otherwise H-covered Si(001)-(2×1) with SB steps (rebonded), reaction SiH3CH3(g) → SiH2CH3* + H* (dissociative adsorption) at two neighbouring rebonded atoms at a step's foot (bare Si and bare Si), slab model with a 4.73 nm² lateral cell by r²SCAN+rVV10 (remark: this method missed its lab check on barriers; the saddle may be that of another motion) → activation barrier (from the adsorbed state) 0.08 eV, transition-state energy (relative to the separated reactants) -0.23 eV, reverse barrier 2.31 eV, overall barrier (largest rise from any state to a later one) 0.08 eV
amorphous SiO2 with 4.1×10¹⁴ OH/cm², reaction O-H* + SiH(NMe2)3 → O-Si(NMe2)3* + H2 (SiH(NMe2)3 = tris(dimethylamino)silane), 1.45 nm² of surface per supercell by rev-vdW-DF2//r²SCAN+rVV10 (remark: r2SCAN+rVV10 missed its lab check on barriers; one patch of a glass that a learned potential made; the slab has a lower form) → activation barrier (from the adsorbed state) 1.42 eV, transition-state energy (relative to the separated reactants) 0.22 eV
adsorbate-free Si0.5Ge0.5(001)-(2×1) with its in-plane lattice constrained to that of Si (−2.0%), reaction SiH4(g) → SiH3* + H* (dissociative adsorption; SiH3 goes to the Si atom and H to the Ge atom) at the two atoms of one dimer (bare Si and bare Ge), slab model with a 2.36 nm² lateral cell by HSE06-D3(BJ)//r²SCAN+rVV10 (remark: r2SCAN+rVV10 missed its lab check on barriers; one random arrangement of the alloy) → activation barrier (from the adsorbed state) 0.57 eV, transition-state energy (relative to the separated reactants) 0.10 eV, reverse barrier 2.05 eV, overall barrier (largest rise from any state to a later one) 0.57 eV